Computed values

Task: estimate the DFT (LDA) result for a neutral mercury antisite on the cadmium site (HgCd) (site 1 of 3) in MgCd3Hg4Te8 (Pmm2) (32-atom host supercell, chemical potentials taken from the elemental phases) (remark: doubtful: it includes the strain energy of another functional's geometry).
Answer: E_f 0.36 eV

Q: What does DFT-r2SCAN give for Ba2In (010) (Pnma) (d_slab = 8.8 Å)?
A: The average distance from each atom to its closest neighbor is 3.506 Å, the extent of the slab's atomic coordinates along the surface normal is 6.385 Å and the minimum distance between any two atoms is 3.426 Å.

Q: What does PET-OMAD-S (machine-learned potential) give for Ti3Mo2C5 (C2/m)?
A: The G_VRH is 145.9 GPa, the VRH Young's modulus is 370.8 GPa, the maximum phonon frequency at Γ (simulation cell) is 634.0 cm⁻¹, the Hill-averaged Poisson ratio is 0.271, the longitudinal acoustic velocity (polycrystalline average) is 8.384 km/s and the S-wave velocity of the polycrystalline material is 4.701 km/s.

Q: What does GAM give for a neutral missing manganese atom (VMn) in HMnNiO3 (Cmc2_1) (24-atom host supercell, chemical potentials taken from the elemental phases) (remark: doubtful: it includes the strain energy of another functional's geometry)?
A: The E_f is 5.36 eV.

Task: estimate the DFT-r2SCAN result for Cd5S2Se3 (100) (Imm2) (d_slab = 8.5 Å).
Answer: surface energy γ 0.38 J m⁻²

Q: What does HSE12 give for α-cristobalite beryllium difluoride (001) (d_slab = 8.3 Å)?
A: The calculated energy gap is 9.65 eV.

Q: What does MVS give for FrRb4H5 (100) (Immm) (d_slab = 6.4 Å)?
A: The conduction band minimum below the vacuum level is 0.38 eV.

Q: What does DFT-PBEsol give for TaNb3Co8 (Imm2)?
A: The mean separation ⟨d⟩ between niobium and its 16 closest neighbors is 2.786 Å.

Task: estimate the MACE-MPA-0 (machine-learned potential) result for Fe4Ir4Mn4AlGa3 (P-43m).
Answer: G_VRH 50.05 GPa, VRH Young's modulus 137.1 GPa, maximum phonon frequency at Γ (simulation cell) 320.9 cm⁻¹, enthalpy of mixing ΔH_mix from the F-43m end members FeIrMnGa and FeIrMnAl 1.214 meV atom⁻¹ and Hill-averaged Poisson ratio 0.370

Q: What does DFT-PBEsol give for a tin-for-niobium substitution (SnNb) in Zr2Nb3Fe (R-3m) (1 of 12 replaced)?
A: The lattice parameter a is 5.532 Å, the lattice parameter c is 12.28 Å, the avg. dopant–NN distance (12 neighbors) is 2.943 Å and the volumetric strain based on volume per atom is 0.532 %.

Task: estimate the DFT-PBEsol result for a neutral missing aluminum atom (VAl) in BaAl2Si2 (I4/mmm) (25-atom host supercell, chemical potentials taken from the elemental phases).
Answer: E_f 1.37 eV

Q: What does r2SCAN+D3(BJ) give for a sheet of VPt2S4Te2 (C2/m) (1 layer) (remark: doubtful)?
A: The magnetic moment per atom is 0.14 μB per atom.